SrSn4 (space group Cmcm), (110) surface, 4.6 Å film by DFT-r2SCAN -> work function φ 3.51 eV
Ni3Ti2 (space group Cmcm), Pt-on-Ni substitution (PtNi) (next to 7 Ni and 5 Ti), doped with 16.7% platinum by DFT-r2SCAN -> lattice parameter a 13.46 Å, b lattice parameter 4.518 Å, lattice parameter c 4.337 Å, average nearest-neighbor distance at the 12-coordinate dopant site 2.661 Å, relative change in volume per atom 4.521 %
Cd2HgMg2Te5 (space group Imm2) by DFT-HSE06 -> calculated direct band gap 1.790 eV
Au4TiZn3 (space group Cmmm) by DFT-PBEsol -> density of electronic states g(E) within roughly 0.4 eV on either side of the Fermi level 0.500 states/eV per atom
AsBr2Pb4Sb (space group P2/m), Te-on-Br substitution (TeBr) (site 2 of 2), 1/8 substitution by rSCAN -> calculated energy of the lowest unoccupied state relative to the highest occupied state 0.000 eV
CaO6PbSn2 (space group Amm2) by DFT-r2SCAN -> E_f -1.95 eV per atom
Al3RhSc3Sn2 (space group P-62m) by DFT-PBEsol -> E_f -0.75 eV per atom
Co3Cu3Ta2 (010) (space group Cm), 3.6 Å thin film by DFT-r2SCAN (remark: doubtful: it includes the strain energy of another functional's geometry) -> surface energy 2.22 J m⁻²
4H-CSi (space group P6_3mc), Na-on-Si substitution (NaSi) (site 2 of 2), 1/16 substitution by mBJ -> net spin magnetization integrated over the cell 1 μB, maximum spin magnetic moment on a single atom 0.168 μB
AgAl3Cu (110) (space group I4mm), 4.0 Å thin film by r2SCAN+D4 -> work function φ 4.36 eV
NbP3Ta2 (space group R32) by DFT-r2SCAN -> lattice parameter a 5.753 Å, lattice parameter c 9.960 Å, ρ 9.559 g/cm^3, ⟨dNN⟩ 2.535 Å, separation of the closest pair of atoms 2.534 Å
GeMo4Si2V (101) (space group I4/mcm), 8.6 Å thin film by DFT-HSE06 (remark: doubtful: it includes the strain energy of another functional's geometry) -> surface energy 2.32 J m⁻²
BaMgAg (space group I4/mmm), (100) surface, 9.4 Å film by DFT-PBEsol (remark: doubtful) -> density of electronic states g(E) within roughly 0.2 eV on either side of the Fermi level 0.654 states/eV per atom
K2NbO6Ru (space group Fm-3m), neutral H interstitial defect (H_i), supercell of 40 atoms by DFT-HSE06 (remark: doubtful: the cells may be in different spin or electronic states, so their differences needn't come from the stated change) -> density of electronic states g(E) within roughly 0.4 eV on either side of the Fermi level 0.254 states/eV per atom
CGe7Si4 (space group Cm), neutral Ge monovacancy (VGe) (site 4 of 7), 36-atom cell, μi = μi(pure element) by r2SCAN+SOC (remark: doubtful: it includes the strain energy of another functional's geometry) -> E_form 3.28 eV
NaGeP (space group P63mc), (11-20) surface, 3.6 Å film by HISS -> electron affinity (EA) 2.50 eV
Pb4SSe3 (space group C2/m) by DFT-r2SCAN (remark: doubtful) -> direction-averaged hole mass mh (harmonic mean) 0.140 m_e
AsBa2GaPd6 (space group R-3m) by DFT-r2SCAN -> E_f -0.72 eV per atom
Mo6Ti (100) (space group Fmmm), 7.8 Å thin film by r2SCAN+SOC (remark: doubtful: it includes the strain energy of another functional's geometry) -> surface energy 3.28 J m⁻²
B3 BeS, Mn-on-Be substitution (MnBe), 1/27 substitution by PBEsol+DMFT -> largest long-lived d-shell local moment in the paramagnetic state 4.713 μB, max. instantaneous d moment 4.744 μB
triclinic BiNbO4, Si-on-Bi substitution (SiBi) (6-fold site), 1/4 substitution by DFT-PBEsol -> net spin magnetization integrated over the cell 1 μB, maximum spin magnetic moment on a single atom 0.147 μB
CN3Ti6 (001) (space group P2_1/m), 8.3 Å thin film by SCAN+rVV10 -> work function φ 3.68 eV
BaLaCuS3 (space group Pnma), Pb substituting for Cu, 1 in 8 by DFT-r2SCAN -> lattice parameter a 11.38 Å, b lattice parameter 4.305 Å, lattice parameter c 11.95 Å, average nearest-neighbor distance at the 4-coordinate dopant site 2.709 Å, relative change in volume per atom 2.586 %
Ge2La5Te (space group Fmmm), Al-on-Ge substitution (AlGe) (site 2 of 2), 1/8 substitution by DFT (LDA) -> density of electronic states g(E) within roughly 0.4 eV on either side of the Fermi level 1.109 states/eV per atom
Br2I2Pt (space group P-1) by DFT-r2SCAN -> calculated largest gap near EF 1.126 eV, calculated energy of the lowest unoccupied state relative to the highest occupied state 1.126 eV
ScZrGa4 (space group Imm2), (010) surface, 6.6 Å film by DFT-r2SCAN -> density of electronic states g(E) within roughly 0.2 eV on either side of the Fermi level 0.538 states/eV per atom
NTi3 (space group P6_322), neutral Ti interstitial (Ti_i), supercell of 24 atoms by DFT-r2SCAN -> density of electronic states g(E) within roughly 0.4 eV on either side of the Fermi level 0.734 states/eV per atom
ScTiRh (space group P4/nmm) by BEEF-vdW -> density of electronic states g(E) within roughly 0.4 eV on either side of the Fermi level 1.072 states/eV per atom
Pt2AgB (space group P21/m), (110) surface, 12.5 Å film by HSEsol -> work function φ 5.08 eV
CaAl2O4 (space group P21/m), Ce substituting for Ca, 1 in 4 by DFT-PBEsol -> net spin magnetization integrated over the cell 2 μB, maximum spin magnetic moment on a single atom 1.107 μB
Pd6SiSn2 (space group P-62m) by DFT-HSE06 -> calculated VBM–CBM gap 0.00 eV
spinel ZnGa2O4 (space group Fd-3m) by rVV10 -> calculated largest gap near EF 2.482 eV, calculated energy of the lowest unoccupied state relative to the highest occupied state 2.482 eV